Computed values

According to ωB97X-D3(BJ), gaseous Ti(OMe)3(OSiMe3)⁺ (doublet, cation of: trimethoxo(trimethylsiloxo)titanium) has a Hirshfeld spin population on the trimethylsiloxo ligand of 0.99.

At the HSE06 on r2SCAN geometries level, an O atom (bonded to 2 In, 1 Ga and 1 Zn; 3.65 Å from the defect) at an O vacancy (charge +2; the missing O was bonded to 2 In, 1 Ga and 1 Zn; nearest metals Ga at 2.0 Å, In at 2.1 Å, Zn at 2.2 Å, In at 2.2 Å and In at 3.4 Å) in amorphous oxide with a metal composition of In:Ga:Zn = 3:2:1 (remark: such values missed their lab check; a learned potential made the glass) shows a quadrupole coupling C_Q of ¹⁷O of -3.08 MHz.

At the PW6B95-D3(BJ)//ωB97X-D3(BJ) level, the gas-phase reaction MoH2Cp2 + Si(NH2)(OSiH3)3 → MoH(NHSi(OSiH3)3)Cp2 + H2 (second reactant: a molecular model of an amino group on oxide; surface modeled: silicon oxynitride) (remark: not checked against measurements) shows a reaction enthalpy at 298 K of 12.6 kJ/mol.

According to ωB97M-V/SMD//B3LYP-D4 with 12 explicit outer waters, aqueous [Cu(C6H18N4)]⁺ (roughly tetrahedral, singlet, ligand bound by 4 amine N; ligand, in any protonation state: triethylenetetramine) has a total intrinsic atomic orbital charge on the outer waters of -0.04 e.

According to r2SCAN on r2SCAN+rVV10 geometries, an N atom (in C2H6NSb; bonded to 2 C and Sb) of the adsorbed product of the step O-Sb(NMe2)2* + H → O-Sb(NMe2)* + HNMe2 (earlier: Sb(NMe2)3 binds at O-H and loses NMe2 as HNMe2) on α-cristobalite SiO$_2$(101) slab with single (Q3) silanols at a coverage of 4.9 nm⁻² (coverage 0.61 per nm²) (remark: the product may have lower forms) has a Bader charge of N (ground state) of -1.30 e and a local spin moment of N (ground state) of 0.11 μB.

At the ωB97X-D3(BJ) level, the reactant complex of the gas-phase abstraction Si(CH3)3(N(CH3)2) + Cl → Si(CH2)(CH3)2(N(CH3)2) + HCl (doublet) shows an entropy at 298 K and 1 bar relative to the separated reactants of -125.8 J/(mol K), a N-Cl distance (additional bond between the two reactants) of 2.40 Å, a N-Cl Mayer bond order (additional bond between the two reactants) of 0.42, a total Hirshfeld charge on the first reactant's atoms of 0.28 e and a net spin population on the first reactant's atoms of 0.48.

According to DD-r2SCAN, the Rh$_{Mg}$ defect in magnesium monoxide (space group Fm-3m) (net spin 1 μB at charge +2 and 0 μB at charge +1) (remark: the carrier changes its orbital on the way; from an extrapolated curve; such barriers missed their lab check, and real ones can be far lower) has a classical capture barrier from the configuration-coordinate curves (hole capture at charge +1) of 0.04 eV.

According to PW6B95-D3(BJ)//ωB97X-D3(BJ), the reactant complex of the gas-phase protolysis VCl4 + CH3OH → V(CH3O)Cl3 + HCl (doublet) (remark: not checked against measurements) has an enthalpy at 298 K relative to the separated reactants of -45.5 kJ/mol.

At the ωB97M-V/SMD//B3LYP-D4 level, the second intermediate in the aqueous cleavage of the Si-Ge bond of SiH2(GeH3)-GeH3 (a cluster model of SiGe) by water (6 further explicit waters, in pure water, associative path; at this point: with the bond broken and a new group on the center) shows an intrinsic atomic orbital charge on the central Si of 0.86 e, an intrinsic atomic orbital charge on the leaving Ge of -0.34 e and a Si-O Wiberg bond order (new bond) of 0.72.

According to PBEsol on HSE06 geometries, the Ca$_{Y}$–Hf$_{Y}$ pair in cubic yttrium sesquioxide (charge +1, spin 1/2, on the Y site with 6 O at a mean 2.28 Å and the Y site with 6 O at a mean 2.28 Å, about C1 symmetry, nucleus: Hf with 6 O at 2.06 to 2.21 Å, part of the defect, 5.6 Å from the atom with the most spin) (remark: the isotropic part lacks core polarization) has an isotropic ¹⁷⁷Hf hyperfine coupling a of -0.28 MHz and an axial ¹⁷⁷Hf hyperfine coupling b (A∥ = a + 2b) of 0.01 MHz.

At the ωB97X-D3(BJ) level, the pre-reaction complex of the gas-phase ligand exchange W(CH$_3$)$_3$Cl$_3$ + Al(CH$_3$)$_3$ → W(CH$_3$)$_4$Cl$_2$ + Al(CH$_3$)$_2$Cl (singlet) shows a Al-Cl distance (bond that the reaction forms) of 2.54 Å and a Al-Cl Mayer bond order (bond that the reaction forms) of 0.30.

According to DD-RSH-CAM, the Ca$_{Ge}$ defect in cristobalite-like germanium(IV) selenide (space group I-42d) has a transition level above valence band (0/-2) of 1.46 eV and a transition level below conduction band (0/-2) of 1.39 eV.

At the optB86b-vdW on r2SCAN geometries level, interstitial In in TiSi (space group Pnma) (remark: not checked against measurements; it pushes an atom of Si off its site) shows a solution energy (against bulk In) of 5.70 eV.

According to r²SCAN, an O atom (bonded to 4 In; 3.97 Å from the defect) at interstitial H (charge -1; as H on metal; nearest metals In at 1.8 Å, In at 1.9 Å, Zn at 2.2 Å, Zn at 3.5 Å and In at 3.5 Å) in amorphous indium-zinc oxide (5:1 In:Zn) (remark: not checked against measurements; a learned potential made the glass; usually not the lowest form at this charge; without the cell's charged background, about 0.2 eV higher per unit of positive charge; with the core hole its sign may differ) has an initial-state O 1s binding-energy shift (relative to its element's mean in the defect-free film) of 0.20 eV and an initial-state O 1s binding-energy shift (relative to the same atom without the defect) of 0.02 eV.

At the LAK ΔSCF on r2SCAN geometries level, an O atom (neighbours Ga at 1.84 Å (which has 4 O), Ga at 1.84 Å (4 O), Ga at 1.96 Å (5 O); 2.37 Å from the defect) at an O vacancy (charge +2; the missing O was bonded to 3 Ga; nearest metals Ga at 2.1 Å, Ga at 2.3 Å, Ga at 2.7 Å, Ga at 2.7 Å and Ga at 3.8 Å) in amorphous In-Ga oxide (In:Ga = 1:5) (remark: not checked against measurements; a learned potential made the glass; without the cell's charged background, about 0.2 eV higher per unit of positive charge) shows a core-level O 1s binding-energy shift (relative to its element's mean in the defect-free film) of 0.58 eV.

According to PBEsol, Cr$_{i}$ diffusion in sinoite (disilicon dinitride oxide) (path: the lowest for long-range travel along one line, charge +1) (remark: not checked against measurements) has a migration barrier of 0.33 eV and a migration volume (positive if pressure raises the barrier) of 7.1 Å³.

At the CCSD(T)//ωB97X-D3(BJ) level, the gas-phase dissociative ionization e⁻ + ZrCl2(OMe)2 → ZrCl2(OMe) + OCH3⁺ (rearranged) + 2 e⁻ (remark: not checked against measurements) shows a thermochemical threshold energy at 0 K of 12.19 eV.

At the RPBE level, H grain-boundary diffusion in fcc Ag along the Σ5 (210)[001] symmetric tilt boundary (remark: the same calculation in r2SCAN missed its lab check) shows a migration barrier of the interstitial H (along [001]) of 0.16 eV and a migration barrier of the interstitial H (along [1-20]) of 0.15 eV.

At the LAK on r2SCAN geometries level, the O atom (of those within 4 Å) whose 1s level changes most at an O vacancy (charge 0) in amorphous indium-gallium oxide (1:1 In:Ga) (remark: such values missed their lab check; a learned potential made the glass; some sites may ionize in a larger cell; some sites aren't minima in HSE06; some sites include a lasting rearrangement of the glass) shows a size of the quadrupole coupling C_Q of ¹⁷O (mean over 32 sites) of 4.25 MHz, a size of the quadrupole coupling C_Q of ¹⁷O (lowest of 32 sites) of 1.50 MHz, a size of the quadrupole coupling C_Q of ¹⁷O (highest of 32 sites) of 6.51 MHz, a scatter (1σ) of the size of the quadrupole coupling C_Q of ¹⁷O (over 32 sites) of 1.31 MHz, a size of the quadrupole coupling C_Q of ¹⁷O (mean over the 5 sites where it's bonded to 3 Ga) of 5.45 MHz and a size of the quadrupole coupling C_Q of ¹⁷O (mean over the 11 sites where it's bonded to 2 In and 1 Ga) of 4.70 MHz.

At the r2SCAN+rVV10 level, a surface O atom (bonded to H and 3 Al; 0.1 Å below the adsorbate-free surface's top heavy atom) beside the adsorbed product of the step H2 → H* + H* (H2 dissociates at a bond to H) on clean α-Al$_2$O$_3$(0001) (coverage 0.73 per nm²) (remark: the product may have lower forms) shows a bond length O-H of 0.97 Å, a shortest bond length O-Al of 1.89 Å and a longest bond length O-Al of 2.07 Å.

According to r2SCAN on r2SCAN+rVV10 geometries, intact adsorbed BuPO3H2 on Ru(0001) (clean surface) (coverage 0.63 per nm²) has a work function with the adsorbate of 4.23 eV.

According to HSE06 ΔSCF on r2SCAN geometries, an O atom (neighbours Zn at 1.86 Å (which has 4 O), Ga at 2.01 Å (5 O), Zn at 2.02 Å (4 O), Zn at 2.36 Å (4 O); 2.51 Å from the defect) at interstitial H (charge -1; as H on metal; nearest metals Zn at 1.6 Å, Zn at 1.7 Å, Zn at 2.8 Å, Zn at 2.8 Å and Ga at 3.0 Å) in amorphous oxide with a metal composition of In:Ga:Zn = 2:1:3 (remark: not checked against measurements; a learned potential made the glass; usually not the lowest form at this charge; without the cell's charged background, about 0.2 eV higher per unit of positive charge) has a core-level O 1s binding-energy shift (relative to its element's mean in the defect-free film) of -0.28 eV.

At the CCSD(T)//ωB97X-D3(BJ) level, the protonolysis reaction AlH(CH$_3$)$_2$(g) + CH$_3$SH(g) → Al(CH$_3$S)(CH$_3$)$_2$(g) + H$_2$(g) (remark: the same calculation in ωB97M-V missed its lab check on activation energies) shows an activation enthalpy at 298 K (from separated reactants, singlet path) of -3.5 kJ/mol.

At the RPBE on rescaled r2SCAN geometries level, oxygen trapped by the nickel vacancy in nickel monosilicide (space group Pnma) (O next to 3 Si) (remark: not checked against measurements) shows a binding energy of interstitial O to the vacancy (positive if they attract, without zero-point energy) of 2.00 eV and a binding energy of interstitial O to the vacancy (positive if they attract, with zero-point energy from r2SCAN) of 2.00 eV.